First-principles data

Q: What does r2SCAN+U give for Fe5O3F7 [P1]?
A: The enthalpy of formation is -2.25 eV atom⁻¹.

Task: estimate the r2SCAN result for Nb5ZnSb2 [I4/mcm].
Answer: cell volume per atom 18.2 Å³ per atom

Task: estimate the r2SCAN result for Dy2Cr2C3 [C2/m].
Answer: chromium electric field gradient (Vzz) 1.20 ×10²¹ V/m², EFG asymmetry parameter η at the Cr site 0.18, abs(CQ) for Cr 4.36 MHz and frequency of the uppermost Cr NQR line 2.19 MHz

Q: What does r2SCAN give for Y2HfCo [Pnma]?
A: The plasma energy is 2.10 eV, the Fermi-surface rms average of vF is 1.98 ×10⁵ m/s, the ρ0 × λ is 23.6 ×10⁻¹⁶ Ω m², the ωp,min is 1.79 eV, the maximum plasma frequency is 2.33 eV and the best-axis ρλ is 19.7 ×10⁻¹⁶ Ω m².

Task: estimate the r2SCAN+rVV10 result for the 119Sn Mössbauer spectrum of Sn2TeSe [Pmc2_1].
Answer: site-averaged isomer shift δIS (CaSnO3 or SnO2 reference) 3.26 mm/s

Q: What does r2SCAN give for Au4In3Sn [Pmm2]?
A: The g(EF) is 0.30 per eV per atom.

Q: What does r2SCAN give for Zn2InAsO6 [C2/c]?
A: The number of 4s electrons per arsenic atom in filled states is 0.7, the occupied As 4s band centre relative to the VBM is -9.42 eV, the number of 4p electrons per arsenic atom in filled states is 1.2, the occupied As 4p band centre relative to the VBM is -5.36 eV, the number of 2p electrons per oxygen atom in filled states is 5.1 and the occupied O 2p band centre relative to the VBM is -2.63 eV.

Task: estimate the r2SCAN result for VW2Mo [Immm].
Answer: modulus of rigidity (G) 125 GPa, E-modulus 326 GPa, Poisson ratio (ν) 0.30, density ρ 14.1 g/cm3, K 278 GPa and universal anisotropic index 0.18

Q: What does r2SCAN give for FeIr4Ga3 [P4/mmm]?
A: The nearest-neighbour Ir–Ga distance is 2.61 angstrom and the nearest-neighbour Fe–Ir distance is 2.62 angstrom.

Task: estimate the r2SCAN result for Ba2OF2 [P4_2/mcm].
Answer: elastic constant C11 54.6 GPa, elastic constant C12 19.5 GPa, elastic constant C13 17.2 GPa, elastic constant C33 76.7 GPa, elastic constant C44 7.4 GPa and elastic constant C66 12.3 GPa

Q: What does r2SCAN give for Ca5As3H [P63/mcm]?
A: The enthalpy of formation is -1.29 eV atom⁻¹.

Q: What does r2SCAN give for La3TcO6(BO3) [P6_3]?
A: The m*_DOS (electrons) is 10 m_0, the effective density of states in the conduction band at 300 K is 8e+20 cm^-3, the ΔE to next CB (same spin) is 0.00 eV, the valence-band hole effective mass is 35 m_0, the m*_DOS,h is 11 m_0 and the effective density of states in the valence band at 300 K is 9.8e+20 cm^-3.

Task: estimate the r2SCAN result for Ni2InSi [P6_3/mmc].
Answer: mean Ni Bader volume 12.7 Å³, mean In Bader volume 16.1 Å³ and mean Si Bader volume 13.3 Å³

Q: What does r2SCAN+rVV10 give for Sr8PdBi5 [I-4]?
A: The palladium electric field gradient (Vzz) is -2.85 ×10²¹ V/m², the EFG asymmetry parameter η at the Pd site is 0.00, the abs(CQ) for Pd is 45.4 MHz and the frequency of the uppermost Pd NQR line is 13.6 MHz.

Task: estimate the r2SCAN result for NdNiP [P63/mmc].
Answer: ratio of absorption cross-section to particle volume for a small sphere suspended in water at wavelengths of 400 to 700 nm 19 μm²/μm³ and ratio of absorption cross-section to particle volume for a small sphere suspended in water at wavelengths of 700 to 1350 nm 7.4 μm²/μm³

Q: What does HSE06 give for RaSeCl [Immm]?
A: The calculated VBM–CBM gap is 2.18 eV.

Q: What does r2SCAN give for Sc4Ga2O [I4/mmm]?
A: The abs(CQ) for O is 2.30 MHz and the frequency of the uppermost O NQR line is 0.690 MHz.

Task: estimate the r2SCAN+rVV10 result for C14H10CoN8O2 [C2/m].
Answer: number of 3d electrons per cobalt atom in filled states 7.2, occupied Co 3d band centre relative to the VBM -1.90 eV, number of 2p electrons per carbon atom in filled states 2.4, occupied C 2p band centre relative to the VBM -5.62 eV, number of 2p electrons per oxygen atom in filled states 4.5 and occupied O 2p band centre relative to the VBM -3.83 eV

Q: What does r2SCAN+rVV10 give for La2GeSe [P4/mmm]?
A: The optical reflectivity R at 450 nm is 30 %, the optical reflectivity R at 550 nm is 31 %, the optical reflectivity R at 633 nm is 32 % and the optical reflectivity R at 650 nm is 33 %.

Q: What does r2SCAN give for Nb12CuAl3 [Pmmm]?
A: The real dielectric function ε1(633 nm) is -6.0 and the imaginary part of the dielectric function at 633 nm is 28.

Q: What does r2SCAN+rVV10 give for Cs3PmDy2Te6 [C2/m] (remark: 4f levels left out)?
A: The E_above_hull is 2 meV/atom, the density ρ is 5.76 g/cm3 and the heat of formation with spin-orbit effects included is -1.654 eV atom⁻¹.

Task: estimate the r2SCAN result for Ba2GdRuO6 [Fm-3m].
Answer: abs(CQ) for Gd 9.59 MHz, frequency of the uppermost Gd NQR line 4.80 MHz, ruthenium electric field gradient (Vzz) 0.40 ×10²¹ V/m², EFG asymmetry parameter η at the Ru site 0.03, abs(CQ) for Ru 4.43 MHz and frequency of the uppermost Ru NQR line 1.33 MHz

Q: What does r2SCAN give for Ce5NiPb3 [P6_3/mcm]?
A: The magnitude of ms(Ni) with SOC is 0.18 μ_B and the net spin magnetic moment including spin–orbit interaction is 6.20 μB per formula unit.

Task: estimate the r2SCAN+rVV10 result for Ba3Sb2O [Cmcm].
Answer: mean Ba Bader volume 28.7 Å³, mean Sb Bader volume 49.4 Å³ and mean O Bader volume 17.3 Å³